Relaxed structures from a DFT study of Mn on Ga's site at the perfect screw dislocation in GaAs (F-43m)

They can include metastable forms and reference structures, such as a clean host or a free molecule. Learned potentials proposed many of the starting structures, and made any amorphous part.

The defect in the dipole's cell (As288Ga287Mn, charge -2, net moment 4 μB), relaxed in r2SCAN:
576
Lattice="21.2493 -19.6576 2.0034 20.655 19.6576 -2.0062 0 0 16.0337" pbc="T T T"
Ga 30.111 10.24 -0.958
As 13.843 9.345 -0.756
Ga 13.837 6.891 -0.686
As 27.78 9.467 -0.747
As 25.471 6.18 -0.562
Ga 16.156 10.18 -0.602
Ga 23.127 10.261 -0.564
As 16.154 12.633 -0.565
Ga 25.432 13.562 -0.584
As 18.512 6.121 -0.511
Ga 20.822 6.963 -0.49
As 20.812 9.419 -0.53
As 23.116 12.717 -0.502
Ga 18.461 13.477 -0.472
Ga 18.539 3.667 -0.37
As 18.436 15.929 -0.324
Ga 20.733 16.783 -0.288
Ga 40.71 0.394 0.03
As 20.649 19.232 -0.023
Ga 5.75 0.48 0.112
Ga 30.002 0.52 0.228
As 25.697 -3.658 0.377
Ga 14.125 -2.955 0.382
As 5.683 2.926 0.387
Ga 28.013 -2.812 0.451
Ga 35.943 3.63 0.481
Ga 7.992 3.734 0.622
As 11.855 -3.872 0.718
As 33.652 2.786 0.727
As 7.999 6.192 0.728
As 30.407 -6.935 0.824
Ga 11.815 -6.288 0.787
Ga 31.293 6.964 0.925
As 10.336 9.41 0.971
As 31.292 9.423 0.999
As 9.463 -6.962 1.135
Ga 10.328 6.949 1.051
Ga 32.714 -6.111 1.179
As 28.945 6.254 1.224
Ga 12.666 10.188 1.196
As 32.703 -3.624 1.253
As 12.728 2.785 1.317
Ga 28.958 3.828 1.297
Ga 26.621 10.285 1.3
As 15.018 6.091 1.364
Ga 24.308 6.999 1.45
As 17.327 9.377 1.42
As 24.301 9.455 1.424
As 26.621 12.747 1.372
Ga 14.983 13.46 1.423
Ga 7.046 -2.764 1.534
Ga 15.032 3.631 1.508
As 21.995 6.156 1.522
Ga 17.333 6.921 1.469
Ga 19.639 10.217 1.475
As 19.628 12.671 1.526
Ga 21.937 13.515 1.528
As 4.741 -3.637 1.593
Ga 35.036 -2.857 1.582
As 26.665 2.908 1.579
As 10.704 -0.561 1.659
As 19.715 2.85 1.671
Ga 22.017 3.699 1.66
As 21.902 15.967 1.686
As 34.901 -0.42 1.907
Ga 12.946 0.366 1.896
Ga 26.611 0.439 1.899
As 17.52 -0.455 2.002
As 24.342 -0.395 1.98
Ga 2.267 0.437 2.013
Ga 19.806 0.402 1.954
Ga 37.21 0.367 2.037
As 6.931 -0.327 2.075
As 19.999 -16.811 2.305
Ga 22.301 -15.958 2.314
As 22.2 -3.691 2.284
Ga 17.575 -2.905 2.27
Ga 24.5 -2.835 2.317
As 22.282 -13.501 2.45
As 19.926 -6.986 2.444
Ga 22.234 -6.143 2.443
As 15.278 -3.756 2.4
As 37.17 2.817 2.41
Ga 4.53 3.729 2.409
Ga 17.629 -12.735 2.504
Ga 24.593 -12.662 2.519
As 24.593 -10.203 2.546
Ga 19.937 -9.442 2.497
Ga 15.285 -6.207 2.54
As 15.318 -13.564 2.616
As 17.625 -10.279 2.553
As 26.912 -6.899 2.597
As 29.271 -3.619 2.593
Ga 10.622 -2.898 2.643
Ga 26.906 -9.354 2.673
As 9.173 3.045 2.698
Ga 12.97 -9.473 2.771
As 12.975 -7.026 2.782
Ga 29.244 -6.087 2.77
Ga 32.49 3.697 2.77
Ga 30.06 0.605 2.853
As 32.471 6.149 2.879
Ga 9.042 0.637 2.999
As 11.522 6.117 3.121
Ga 30.114 10.266 3.055
As 33.919 -7.018 3.18
Ga 8.294 -6.085 3.203
As 30.144 3.011 3.248
Ga 11.529 3.65 3.216
Ga 31.578 -2.895 3.329
Ga 13.841 6.924 3.324
Ga 27.787 7.016 3.281
As 13.833 9.385 3.253
As 27.787 9.472 3.279
As 8.316 -3.615 3.377
As 25.471 6.19 3.45
Ga 16.155 10.192 3.405
Ga 23.126 10.254 3.444
As 16.148 12.646 3.44
Ga 25.432 13.554 3.418
As 18.508 6.112 3.496
Ga 20.819 6.957 3.516
As 20.812 9.413 3.477
As 23.118 12.709 3.504
Ga 18.459 13.484 3.538
As 36.221 -3.747 3.555
As 16.225 2.813 3.571
Ga 18.532 3.656 3.639
Ga 25.49 3.734 3.564
Ga 38.52 -2.902 3.701
Ga 3.548 -2.833 3.658
As 23.185 2.89 3.685
As 18.432 15.938 3.688
Ga 20.733 16.79 3.726
As 27.933 -0.323 3.868
Ga 16.289 0.372 3.941
As 13.985 -0.484 4.011
As 38.469 -0.451 3.965
As 3.383 -0.394 3.994
As 20.955 -0.422 3.993
Ga 23.232 0.44 3.962
Ga 40.753 0.4 4.019
As 20.649 19.239 4.007
Ga 5.653 0.435 4.079
Ga 33.939 0.366 4.055
As 23.475 -16.771 4.294
Ga 18.819 -16 4.344
As 18.738 -3.724 4.293
Ga 21.036 -2.871 4.258
As 31.688 -0.556 4.293
Ga 18.762 -6.177 4.442
As 25.696 -3.634 4.382
Ga 14.082 -2.927 4.381
Ga 27.999 -2.759 4.429
As 5.712 2.907 4.392
As 18.804 -13.541 4.486
As 25.76 -13.473 4.53
Ga 21.114 -12.699 4.465
As 21.108 -10.24 4.503
Ga 23.422 -9.399 4.535
As 16.455 -7.015 4.535
As 23.414 -6.94 4.472
Ga 35.98 3.632 4.475
Ga 16.46 -9.468 4.574
Ga 25.729 -6.093 4.558
Ga 14.147 -12.744 4.664
Ga 28.071 -12.642 4.7
As 14.148 -10.293 4.732
As 28.075 -10.191 4.702
As 11.755 -3.662 4.698
As 33.675 2.789 4.665
Ga 8.004 3.832 4.678
As 30.414 -6.962 4.839
Ga 11.769 -6.136 4.781
As 7.987 6.257 4.751
Ga 30.404 -9.417 4.926
Ga 31.281 6.969 4.935
As 10.34 9.412 4.983
As 31.285 9.426 5.009
Ga 10.335 6.952 5.062
As 9.456 -6.929 5.152
Ga 32.767 -6.287 5.184
As 28.964 6.167 5.243
Ga 12.666 10.184 5.241
As 32.81 -3.873 5.256
As 12.725 2.742 5.333
Ga 28.965 3.695 5.339
Ga 26.61 10.301 5.308
As 15.015 6.077 5.365
As 17.328 9.372 5.421
As 24.297 9.453 5.435
As 26.61 12.753 5.386
Ga 14.985 13.445 5.444
Ga 7.066 -2.801 5.521
Ga 9.068 0.519 5.542
Ga 15.022 3.612 5.518
As 21.988 6.157 5.531
Ga 17.329 6.915 5.475
Ga 24.3 6.995 5.461
Ga 19.641 10.216 5.48
As 19.635 12.672 5.529
Ga 21.947 13.519 5.532
As 4.752 -3.653 5.594
Ga 35.082 -2.948 5.58
As 26.645 2.926 5.584
As 19.708 2.85 5.68
Ga 22.011 3.703 5.666
As 21.922 15.974 5.688
Ga 26.745 0.483 5.845
Ga 19.769 0.4 5.942
As 17.488 -0.457 5.969
As 35.141 -0.502 5.955
As 6.853 -0.381 6.015
As 24.437 -0.377 5.976
Ga 12.823 0.306 6.015
Ga 37.383 0.374 6.031
Ga 2.29 0.434 6.062
As 20.009 -16.808 6.309
Ga 22.309 -15.963 6.321
As 22.21 -3.681 6.298
Ga 17.554 -2.905 6.267
Ga 24.513 -2.82 6.331
As 15.256 -3.752 6.39
As 37.194 2.81 6.407
Ga 4.539 3.721 6.392
As 22.289 -13.506 6.458
Ga 17.63 -12.733 6.514
Ga 24.6 -12.665 6.531
Ga 19.938 -9.437 6.507
As 19.929 -6.98 6.457
Ga 15.275 -6.202 6.539
Ga 22.24 -6.137 6.454
As 15.317 -13.564 6.629
As 17.625 -10.275 6.565
As 24.591 -10.209 6.555
As 26.901 -6.925 6.602
As 29.225 -3.65 6.571
As 9.167 2.833 6.629
Ga 26.908 -9.383 6.68
As 12.957 -7.008 6.74
Ga 12.96 -9.461 6.753
Ga 29.223 -6.107 6.769
Ga 10.63 -2.924 6.831
Ga 32.443 3.641 6.795
As 31.646 -0.583 6.89
As 10.72 -0.511 6.938
As 32.459 6.11 6.869
Ga 31.566 -3.009 7.141
As 11.507 6.084 7.125
Ga 30.107 10.257 7.066
Ga 8.279 -6.074 7.229
Ga 11.471 3.611 7.182
As 33.916 -7.022 7.254
As 30.124 2.878 7.33
Ga 13.834 6.881 7.329
Ga 27.777 7.023 7.254
As 13.843 9.336 7.26
As 27.779 9.472 7.271
As 8.293 -3.618 7.42
Ga 16.157 10.169 7.411
As 16.159 12.621 7.445
Ga 25.436 13.566 7.435
As 18.508 6.119 7.506
As 25.468 6.182 7.456
Ga 20.819 6.962 7.528
As 20.812 9.418 7.487
Ga 23.126 10.262 7.453
As 23.119 12.719 7.516
Ga 18.465 13.472 7.543
As 36.219 -3.763 7.595
As 16.229 2.81 7.587
Ga 18.527 3.664 7.649
Ga 25.486 3.726 7.598
Ga 38.517 -2.91 7.721
Ga 3.573 -2.826 7.663
As 23.177 2.889 7.69
As 18.445 15.925 7.692
Ga 20.743 16.781 7.725
As 27.78 -0.39 7.946
Ga 33.8 0.324 7.865
Ga 23.227 0.437 7.932
As 14.128 -0.494 8.02
As 38.456 -0.463 8.028
As 3.511 -0.381 8.01
As 20.932 -0.419 7.982
Ga 16.378 0.366 7.963
As 20.672 19.23 7.991
Ga 40.736 0.397 8.051
Ga 5.827 0.474 8.141
As 23.479 -16.771 8.308
As 18.719 -3.719 8.296
Ga 21.02 -2.869 8.26
Ga 29.987 0.561 8.298
Ga 18.836 -15.993 8.351
Ga 18.749 -6.174 8.448
As 25.697 -3.656 8.393
Ga 14.098 -2.936 8.4
As 5.697 2.915 8.405
As 18.808 -13.539 8.492
As 25.768 -13.478 8.542
Ga 21.118 -12.7 8.47
As 21.108 -10.244 8.51
Ga 23.421 -9.404 8.544
As 16.438 -7.012 8.542
As 23.411 -6.949 8.481
Ga 28.013 -2.811 8.471
Ga 35.976 3.601 8.468
Ga 16.446 -9.468 8.582
Ga 25.724 -6.109 8.565
As 33.667 2.731 8.643
Ga 8.023 3.666 8.628
Ga 14.13 -12.744 8.67
Ga 28.077 -12.64 8.744
As 14.125 -10.28 8.735
As 28.077 -10.187 8.728
As 11.824 -3.827 8.75
As 8.014 6.142 8.748
As 30.404 -6.949 8.843
Ga 11.808 -6.242 8.803
Ga 30.41 -9.413 8.938
Ga 31.292 6.955 8.94
As 10.335 9.393 8.989
As 31.292 9.416 9.014
Ga 10.331 6.93 9.066
As 9.462 -6.947 9.158
Ga 32.714 -6.149 9.201
As 28.942 6.256 9.239
Ga 12.665 10.17 9.215
As 32.7 -3.668 9.284
As 12.707 2.755 9.332
Ga 28.958 3.833 9.31
Ga 26.615 10.279 9.318
As 15.01 6.079 9.382
As 17.322 9.372 9.438
As 24.295 9.451 9.442
As 26.614 12.738 9.393
Ga 14.985 13.435 9.432
Ga 15.006 3.614 9.523
As 21.99 6.152 9.54
Ga 17.324 6.914 9.486
Ga 24.302 6.995 9.467
Ga 19.635 10.214 9.492
As 19.625 12.668 9.545
Ga 21.935 13.513 9.544
As 4.757 -3.633 9.616
Ga 35.035 -2.93 9.589
Ga 7.066 -2.748 9.569
As 26.666 2.905 9.592
As 19.705 2.847 9.689
Ga 22.009 3.696 9.678
As 21.901 15.965 9.704
As 10.648 -0.615 9.827
As 34.886 -0.49 9.917
Ga 12.871 0.32 9.932
Ga 26.607 0.434 9.903
As 17.49 -0.455 10.026
As 24.337 -0.397 9.989
Ga 2.296 0.432 10.023
Ga 19.783 0.399 9.974
Ga 37.212 0.363 10.029
As 6.991 -0.316 10.141
As 20.008 -16.81 10.322
Ga 22.312 -15.959 10.333
As 22.194 -3.693 10.297
Ga 17.56 -2.905 10.289
Ga 24.495 -2.838 10.331
As 15.261 -3.749 10.417
As 37.161 2.806 10.425
Ga 4.54 3.722 10.428
As 22.284 -13.504 10.467
Ga 17.621 -12.748 10.519
Ga 24.597 -12.669 10.536
Ga 19.93 -9.447 10.512
As 19.92 -6.99 10.458
Ga 22.229 -6.146 10.458
As 15.306 -13.588 10.623
As 17.617 -10.288 10.567
As 24.592 -10.209 10.562
As 26.907 -6.91 10.613
Ga 15.276 -6.2 10.56
As 29.26 -3.635 10.607
Ga 26.906 -9.365 10.691
Ga 10.625 -2.875 10.75
Ga 12.965 -9.467 10.787
As 12.964 -7.018 10.796
Ga 29.238 -6.101 10.788
As 9.176 2.993 10.752
Ga 32.484 3.624 10.797
Ga 30.025 0.603 10.883
As 32.477 6.096 10.873
As 11.522 6.106 11.143
Ga 30.113 10.249 11.071
As 33.918 -7.038 11.202
Ga 8.284 -6.09 11.227
Ga 9.119 0.597 11.218
Ga 11.518 3.635 11.228
Ga 31.563 -2.926 11.344
As 30.128 3.004 11.268
Ga 13.838 6.916 11.342
Ga 27.783 7.009 11.299
As 13.83 9.378 11.275
As 27.783 9.464 11.295
As 8.311 -3.632 11.417
Ga 16.151 10.19 11.424
Ga 25.424 13.548 11.435
As 18.501 6.107 11.514
As 25.468 6.185 11.466
Ga 20.813 6.953 11.533
As 20.807 9.409 11.495
Ga 23.121 10.25 11.462
As 16.142 12.644 11.462
As 23.111 12.705 11.522
As 36.229 -3.779 11.562
As 16.209 2.802 11.589
Ga 25.491 3.729 11.581
Ga 18.452 13.484 11.554
Ga 38.521 -2.909 11.71
Ga 3.548 -2.834 11.673
As 23.185 2.886 11.7
Ga 18.519 3.65 11.657
As 18.421 15.937 11.707
Ga 20.722 16.789 11.74
As 27.912 -0.338 11.881
As 38.456 -0.46 11.968
As 3.385 -0.396 12.018
As 20.954 -0.426 12.003
Ga 16.262 0.361 11.98
Ga 23.232 0.436 11.975
Ga 40.743 0.395 12.018
As 20.624 19.237 12.016
As 13.945 -0.491 12.069
Ga 33.911 0.331 12.088
Ga 5.657 0.432 12.099
As 23.482 -16.776 12.313
As 18.736 -3.729 12.305
Ga 21.034 -2.875 12.273
As 31.652 -0.585 12.262
Ga 18.818 -16.009 12.359
As 25.689 -3.641 12.394
Ga 14.081 -2.928 12.415
Ga 27.994 -2.775 12.449
As 5.71 2.904 12.42
As 18.796 -13.55 12.501
As 25.762 -13.48 12.546
Ga 21.108 -12.704 12.479
As 21.102 -10.246 12.517
Ga 23.417 -9.404 12.549
As 16.451 -7.024 12.548
As 23.408 -6.946 12.486
Ga 18.759 -6.182 12.457
Ga 35.972 3.615 12.504
Ga 16.455 -9.479 12.589
Ga 25.723 -6.1 12.571
Ga 14.144 -12.766 12.676
Ga 28.078 -12.663 12.709
As 14.143 -10.311 12.741
As 28.075 -10.209 12.715
As 33.673 2.757 12.704
Ga 8 3.835 12.696
Ga 11.769 -6.167 12.819
As 11.765 -3.704 12.756
As 7.985 6.258 12.773
Ga 30.401 -9.427 12.94
As 30.407 -6.974 12.856
Ga 31.287 6.94 12.942
As 10.338 9.414 13
As 31.289 9.401 13.017
Ga 10.334 6.955 13.076
As 9.452 -6.949 13.169
Ga 32.759 -6.294 13.199
As 32.805 -3.886 13.269
As 28.964 6.16 13.26
Ga 12.664 10.191 13.259
Ga 26.606 10.29 13.323
As 12.71 2.73 13.371
Ga 28.967 3.692 13.373
As 15.009 6.07 13.386
As 17.322 9.371 13.441
As 26.601 12.742 13.401
Ga 7.055 -2.816 13.533
Ga 15.018 3.602 13.54
As 21.987 6.154 13.547
Ga 17.324 6.912 13.493
Ga 24.3 6.99 13.478
As 24.294 9.447 13.451
Ga 19.636 10.215 13.498
As 19.627 12.671 13.547
Ga 14.979 13.458 13.467
Ga 21.939 13.518 13.549
As 4.739 -3.658 13.616
Ga 35.088 -2.966 13.571
As 26.646 2.92 13.602
As 19.71 2.848 13.693
Ga 22.013 3.7 13.681
As 21.906 15.972 13.705
Ga 9.002 0.579 13.761
Ga 26.744 0.478 13.865
As 35.108 -0.568 13.961
As 17.504 -0.465 13.982
As 24.438 -0.382 13.99
Ga 37.329 0.341 14.031
Ga 19.782 0.397 13.957
As 6.804 -0.397 14.069
Ga 12.842 0.316 14.121
Ga 2.261 0.435 14.069
As 19.996 -16.815 14.328
Ga 22.3 -15.968 14.334
As 22.21 -3.685 14.312
Ga 17.566 -2.912 14.286
Ga 24.513 -2.826 14.347
As 15.271 -3.766 14.406
As 37.164 2.789 14.445
Ga 4.528 3.73 14.409
As 22.282 -13.51 14.472
Ga 17.623 -12.744 14.533
Ga 24.593 -12.669 14.542
Ga 19.934 -9.443 14.523
As 19.928 -6.986 14.471
Ga 22.238 -6.141 14.469
As 15.311 -13.578 14.646
As 17.622 -10.284 14.58
As 24.584 -10.214 14.568
As 26.891 -6.935 14.613
Ga 15.281 -6.217 14.557
As 29.21 -3.669 14.582
Ga 26.902 -9.389 14.688
As 9.157 2.894 14.693
Ga 12.965 -9.489 14.77
As 12.968 -7.04 14.761
Ga 29.21 -6.117 14.784
As 31.632 -0.592 14.8
Ga 10.614 -3.011 14.866
Ga 32.451 3.636 14.877
As 32.459 6.109 14.887
Ga 31.54 -2.986 15.13
As 10.69 -0.582 15.103
As 11.506 6.102 15.146
Ga 8.272 -6.105 15.24
Ga 11.479 3.636 15.216
As 33.912 -7.015 15.273
Ga 27.78 7.019 15.273
As 8.272 -3.649 15.434
As 30.123 2.869 15.358
As 36.204 -3.752 15.619
As 16.24 2.814 15.604
Ga 25.489 3.724 15.616
Ga 38.501 -2.905 15.739
Ga 3.554 -2.827 15.678
As 23.181 2.887 15.705
Ga 23.239 0.436 15.95
Mn 33.736 0.393 15.864
As 38.431 -0.46 16.042
As 3.455 -0.382 16.028
As 20.946 -0.421 15.997
As 27.768 -0.391 15.975
Ga 16.422 0.376 15.976
As 14.18 -0.507 16.05
As 23.469 -16.769 16.323
As 18.731 -3.724 16.313
Ga 21.03 -2.87 16.278
Ga 18.807 -16.008 16.373
As 18.802 -13.549 16.51
Ga 21.111 -12.706 16.486
As 21.106 -10.248 16.526
As 23.409 -6.951 16.498
Ga 18.756 -6.179 16.465
As 25.761 -13.47 16.556
Ga 16.45 -9.475 16.599
Ga 23.418 -9.406 16.559
As 16.447 -7.019 16.559
Ga 25.723 -6.111 16.58
Ga 14.132 -12.752 16.693
As 28.075 -10.169 16.739
Ga 28.066 -12.617 16.752
As 14.13 -10.29 16.754
Ga 30.412 -9.399 16.953
